Computed values

## AgCu2Sn (space group P-6m2)
PBEsol results
volume: 17.4 Å³/atom